First-principles data

Crystal & Space group & Case & Theory & Remark & Mean electron mass [m_e] \\
\hline
Li2TaNbO6 & R3 & at 3 GPa & LDA & doubtful: the result may have an error that comes from the set-up or the analysis & 1.19 \\
LuYSi₂O₇ & C2/c & - & r²SCAN & - & 0.51 \\
cubic perovskite CsCdF₃ & - & +1.2% [001] uniaxial strain & r²SCAN & - & 0.42 \\
hexagonal Y₂O₃ & P3̄m1 & under biaxial strain of +1% in the (0001) plane, other dimensions fixed & PBE & - & 0.80 \\